{"compound": "I41/amd TiO2 (anatase) as a freestanding (101) slab 6 cation layers thick", "system": "2x1 cell, bare film, Dy-doped at 2 Ti sites with 1 O vacancy, cell area 39 Å², dopants in the 2nd cation layer", "method": "r2SCAN+rVV10", "remark": "not checked against measurements", "mean change on doping in the bond vectors of cation layer 1 (counted from the face near the dopants) [Å]": 0.42, "mean change on doping in the bond vectors of cation layer 2 (counted from the face near the dopants) [Å]": 0.78, "mean change on doping in the bond vectors of cation layer 3 (counted from the face near the dopants) [Å]": 0.27, "mean change on doping in the bond vectors of cation layer 4 (counted from the face near the dopants) [Å]": 0.07, "mean change on doping in the bond vectors of cation layer 5 (counted from the face near the dopants) [Å]": 0.03, "mean change on doping in the bond vectors of cation layer 6 (counted from the face near the dopants) [Å]": 0.01}
{"compound": "freestanding Hf0.5Zr0.5O2 membrane with (-111) faces and 6 cation layers, derived from the monoclinic P21/c polymorph", "system": "Hf and Zr in alternate planes, bare, doped with 1 La for Hf and 1 F for O per 44 Å² cell, dopants in the middle layers", "method": "r2SCAN+rVV10", "remark": "not checked against measurements", "mean change on doping in the bond vectors of cation layer 1 (counted from the surface, mean of both faces) [Å]": 0.01, "mean change on doping in the bond vectors of cation layer 2 (counted from the surface, mean of both faces) [Å]": 0.06, "mean change on doping in the bond vectors of cation layer 3 (counted from the surface, mean of both faces) [Å]": 0.17}
{"compound": "I41/amd TiO2 (anatase) as a freestanding (101) slab 6 cation layers thick", "system": "1 Al_Ti and 1 H_i in a bare 2×1 cell of 39 Å², dopants in the innermost layers", "method": "r2SCAN+rVV10", "remark": "not checked against measurements", "mean change on doping in the bond vectors of cation layer 1 (counted from the surface, mean of both faces) [Å]": 0.01, "mean change on doping in the bond vectors of cation layer 2 (counted from the surface, mean of both faces) [Å]": 0.03, "mean change on doping in the bond vectors of cation layer 3 (counted from the surface, mean of both faces) [Å]": 0.10}
{"compound": "a free-standing (100) film of 6 cation layers cut from polar orthorhombic (Pca21) Hf0.5Zr0.5O2", "system": "polar axis c, Hf and Zr in alternate planes, 1×2 cell, bare, doped with 2 Nd for Hf and 1 O vacancy per 51 Å² cell, dopants in the outermost cation layer at the face with the lower vacuum level before doping", "method": "r2SCAN+rVV10", "remark": "not checked against measurements; the doped film is only metastable", "mean change on doping in the bond vectors of cation layer 1 (counted from the face with the higher vacuum level before doping) [Å]": 0.02, "mean change on doping in the bond vectors of cation layer 2 (counted from the face with the higher vacuum level before doping) [Å]": 0.03, "mean change on doping in the bond vectors of cation layer 3 (counted from the face with the higher vacuum level before doping) [Å]": 0.05, "mean change on doping in the bond vectors of cation layer 4 (counted from the face with the higher vacuum level before doping) [Å]": 0.17, "mean change on doping in the bond vectors of cation layer 5 (counted from the face with the higher vacuum level before doping) [Å]": 0.42, "mean change on doping in the bond vectors of cation layer 6 (counted from the face with the higher vacuum level before doping) [Å]": 0.99}
{"compound": "I41/amd TiO2 (anatase) as a freestanding (101) slab 6 cation layers thick", "system": "2x1 cell, bare film, Gd-doped at 2 Ti sites with 1 O vacancy, cell area 39 Å², dopants in the 2nd cation layer", "method": "r2SCAN+rVV10", "remark": "not checked against measurements", "mean change on doping in the bond vectors of cation layer 1 (counted from the face near the dopants) [Å]": 0.42, "mean change on doping in the bond vectors of cation layer 2 (counted from the face near the dopants) [Å]": 0.79, "mean change on doping in the bond vectors of cation layer 3 (counted from the face near the dopants) [Å]": 0.28, "mean change on doping in the bond vectors of cation layer 4 (counted from the face near the dopants) [Å]": 0.07, "mean change on doping in the bond vectors of cation layer 5 (counted from the face near the dopants) [Å]": 0.03, "mean change on doping in the bond vectors of cation layer 6 (counted from the face near the dopants) [Å]": 0.01}
{"compound": "I41/amd TiO2 (anatase) as a freestanding (101) slab 6 cation layers thick", "system": "bare 2×1 supercell of 39 Å² with 1 Hf substituting for Ti, dopants in cation layer 2 from the surface", "method": "r2SCAN+rVV10", "remark": "not checked against measurements", "mean change on doping in the bond vectors of cation layer 1 (counted from the face near the dopants) [Å]": 0.02, "mean change on doping in the bond vectors of cation layer 2 (counted from the face near the dopants) [Å]": 0.08, "mean change on doping in the bond vectors of cation layer 3 (counted from the face near the dopants) [Å]": 0.04, "mean change on doping in the bond vectors of cation layer 4 (counted from the face near the dopants) [Å]": 0.02, "mean change on doping in the bond vectors of cation layer 5 (counted from the face near the dopants) [Å]": 0.01, "mean change on doping in the bond vectors of cation layer 6 (counted from the face near the dopants) [Å]": 0.00}
{"compound": "freestanding ZnO thin film with (0001) orientation and 7 cation layers derived from the wurtzite structure (P63mc)", "system": "2×2 periodicity with 2 × (OH⁻ on the positive-polarization face + H⁺ on the negative-polarization face), Be_Zn doping of 1 per 36 Å² cell in the outermost cation layer at the positive-polarization face", "method": "r2SCAN+rVV10", "remark": "not checked against measurements", "mean change on doping in the bond vectors of cation layer 1 (counted from the polarization's positive face) [Å]": 0.42, "mean change on doping in the bond vectors of cation layer 2 (counted from the polarization's positive face) [Å]": 0.12, "mean change on doping in the bond vectors of cation layer 3 (counted from the polarization's positive face) [Å]": 0.03, "mean change on doping in the bond vectors of cation layer 4 (counted from the polarization's positive face) [Å]": 0.01, "mean change on doping in the bond vectors of cation layer 5 (counted from the polarization's positive face) [Å]": 0.00, "mean change on doping in the bond vectors of cation layer 6 (counted from the polarization's positive face) [Å]": 0.00}
{"compound": "polar o-phase (Pca21) HfO2 (100) film with 6 layers of metal ions and vacuum on both sides", "system": "polar axis c, 1×2 cell, bare, doped with 1 Al for Hf and 1 F for O per 51 Å² cell, dopants in the middle layers", "method": "r2SCAN+rVV10", "remark": "not checked against measurements; the doped film is only metastable", "mean change on doping in the bond vectors of cation layer 1 (counted from the surface, mean of both faces) [Å]": 0.22, "mean change on doping in the bond vectors of cation layer 2 (counted from the surface, mean of both faces) [Å]": 0.24, "mean change on doping in the bond vectors of cation layer 3 (counted from the surface, mean of both faces) [Å]": 0.36}